DFT results

[SevenNet-0 (machine-learned potential)] ordered BaPb3Se2.5S1.5 (I4/mmm, #139): energy of formation = -0.93 eV per atom
[r2SCAN+D3(BJ)] Ti4InSbN2 (P-6m2): density of states within about 0.4 eV of the Fermi level = 0.571 states/eV per atom